Compound & Case & Functional & Remark & Length of the shortest adsorbate-to-surface N-Ga bond [Å] & min. d(H···F), H-bond with the adsorbed molecule's N-H as the donor [Å] & Largest change in N-H bond length on adsorption [Å] \\
\hline
GaN(0001) with three F for every four top Ga atoms and adsorbed NH$_{2}$ & coverage 0.95 per nm², intact & r2SCAN+rVV10 & the slab has an unscreened polarization field; a bond of the surface opens & 1.95 & 2.00 & -0.007 \\